DFT-r2SCAN predicts that Sc4InBN6 [#156] has a density ρ of 4.027 g/cm3, a mean nearest-neighbour distance of 1.974 Å, an a-axis lattice constant of 3.458 Å, a unit-cell parameter c of 15.52 Å and a ⟨dNN⟩ (In site, 4-fold coordination) of 2.144 Å.
DFT-PBEsol predicts that InCuO [P2/c] (+1.5% uniaxial strain along [100]) (remark: doubtful) has an average lateral strain of -0.647 %.
DFT-PBE predicts that In4GeO8 [C2/m] has a me* of 0.21 m₀.
GFN1-xTB (tight binding) predicts that WMo2S6 [#156] (remark: doubtful: it relaxed to a cell whose proportions differ from the given one's by over 8%) has an average volume per atom of 17.3 Å3/atom.
CHGNet 0.3.0 (machine-learned potential) gives PtCoB2 [I-4m2] (+1% biaxial strain in the (001) plane) a strain energy Es of 0.751 meV atom⁻¹ and a mean in-plane stress σ∥ (positive = tensile) of 1.300 GPa.
MACE-MPA-0 (machine-learned potential) gives cubic perovskite CsNbO3 an E − E(Amm2) of 133.3 meV atom⁻¹.
DFT-PBE gives InGa3N4 [Cm] (+3% biaxial strain in the (100) plane) an average volume per atom of 13.5 Å3/atom.
SevenNet-l3i5 (machine-learned potential) gives CoNi3V8 [#221] a formation enthalpy of 0.41 eV per atom.
DFT-PBE predicts that SrHfSb6 [Cm] (at 1.5 GPa) has an a-axis lattice constant of 9.299 Å, a unit-cell edge length b of 8.488 Å, a unit-cell parameter c of 5.923 Å, a density ρ of 7.395 g/cm3, a mean nearest-neighbour distance of 2.982 Å and a shortest Hf nearest-neighbour distance of 2.961 Å.
PBE+U gives Li2FeAlO4 [#7] an a-axis lattice constant of 5.019 Å, a unit-cell edge length b of 5.455 Å, a unit-cell parameter c of 8.128 Å and a lattice angle β of the conventional cell of 128.1 deg.
LAK gives Ba2FeTaO6 [#123] (strained +4.5% in shear between [001] and [110]) a D(E) averaged from about 0.2 eV below to about 0.2 eV above EF of 0.089 states/eV per atom, a spin polarization P close to the Fermi level of -42.61 % and a largest local magnetic moment (spin contribution) of 4.099 μ_B.
PET-OMAD-S (machine-learned potential) predicts that Rb2PtS2 [Immm] (-3% biaxial strain in the (001) plane) has a strain energy Es of 15.09 meV atom⁻¹ and a mean in-plane stress σ∥ (positive = tensile) of -3.222 GPa.
DFT-PBEsol predicts that TiV3O6 [#146] has a formation enthalpy of -2.53 eV per atom.
DFT-HSE06 gives HfTiO4 [#115] a calculated VBM–CBM gap of 4.04 eV. As measured, HfTiO4 (orthorhombic, Pbcn) has an optical gap of 3.42 eV (nanostructure, nanocrystalline sputtered film, allowed indirect transition, optical transmission).
optB88-vdW gives a nanosheet of PdPtSe2S2 (remark: without LO-TO splitting) a highest phonon wavenumber at q = 0 (without LO–TO splitting) of 400 cm⁻¹.
bond-order (force field) predicts that wurtzite CdSe (biaxially strained by -1.6% in the (11-20) plane) (remark: without LO-TO splitting) has a highest phonon wavenumber at q = 0 (without LO–TO splitting) of 234 cm⁻¹.
DFT-PBE gives Sc6InN7 [#166] (+0.75% strain applied along the [11-20] axis) (remark: doubtful: the gap is so narrow that the bands may be inverted) a hole effective mass mh* harmonically averaged over directions of 0.389 m₀.
rSCAN predicts that Ta2NbMoP4 [P3m1] (remark: doubtful: it includes the strain energy of another functional's geometry) has a formation enthalpy of -0.96 eV per atom.
PET-OMAD-S (machine-learned potential) gives Mg3Zn3SSe5 [P3m1] an incompressibility of 54 GPa.
DFT-PBE gives wurtzite InSb [#186] an incompressibility of 36 GPa. Experimentally, InSb (zincblende, F-43m) has a bulk modulus of 47 GPa.
PET-OMat-S (machine-learned potential) predicts that Cd2SeTe [#156] has an E − E(R3m) of 0.87 meV atom⁻¹.
DFT-PBE gives WAs2O7 [P21/c] (+0.8% biaxial strain in the (010) plane) a me* of 1.05 m₀.
DFT-PBE predicts that SnGeSb4Te8 [#8] (-1% strain applied along the [001] axis) has a strain energy Es of 0.699 meV atom⁻¹ and a longitudinal stress in uniaxial tension (+) or compression (−) of -0.665 GPa.
DFT-PBEsol gives Ca [#229] a density ρ of 1.648 g/cm3, a mean nearest-neighbour distance of 3.743 Å, an a-axis lattice constant of 4.322 Å and a shortest interatomic distance involving Ca of 3.743 Å. Experimentally, it has a density of 1.52 g/cm³ (bcc, 753 K) and a = 4.48 Å (γ, bcc).